Simulation summary

BN in P6̄m2 by HSE06+D3 => ΔH_f -1.35 eV atom⁻¹; vs lab value: BN (hexagonal, P63/mmc): formation enthalpy -1.318 eV/atom (298 K)
TiC-gated stack of 1.8-nm-thick HfO₂ on 0.7-nm-thick SiO₂ whose oxygen layer contains 3 N and whose contact plane contains 3 Al and 1 Si by PBE => gate-source threshold voltage 0.828 V, log10 gate leakage -8.43 A/cm², EWF 5.03 eV, work of separation (WoS) 5.93 J m⁻²
La2PtGe in R-3m by r2SCAN => volumetric mass density 7.85 g/cm3, energy above the convex hull of competing phases 137 meV/atom, cohesive energy (E_coh) 5.35 eV atom⁻¹, density of states at the Fermi level 0.19 per eV per atom
Li₂(OH)I in Pnma by r2SCAN => high-frequency dielectric constant ε_∞ (r2SCAN) 2.68